First-principles data

formula	method	remark	result
non-crystalline ZnO/Ga2O3-doped SnO2 (12.8 mol% ZnO and 7 mol% Ga2O3)	r2SCAN+rVV10	a learned potential made the glass; this method failed its lab check; its conductivities tend to be low	harmonic (Allen-Feldman) thermal conductivity at 100 K 0.441 W/mK; harmonic (Allen-Feldman) thermal conductivity at 150 K 0.590 W/mK; harmonic (Allen-Feldman) thermal conductivity at 200 K 0.693 W/mK; harmonic (Allen-Feldman) thermal conductivity at 250 K 0.766 W/mK; harmonic (Allen-Feldman) thermal conductivity at 400 K 0.879 W/mK; harmonic (Allen-Feldman) thermal conductivity at 500 K 0.914 W/mK
non-crystalline Ti0.6Si0.4	DFT (r2SCAN)	a learned potential made the glass	harmonic specific heat at 100 K 0.259 kJ/(kg K); harmonic specific heat at 150 K 0.390 kJ/(kg K); harmonic specific heat at 200 K 0.469 kJ/(kg K); harmonic specific heat at 250 K 0.516 kJ/(kg K); harmonic specific heat at 300 K 0.545 kJ/(kg K); harmonic specific heat at 400 K 0.577 kJ/(kg K)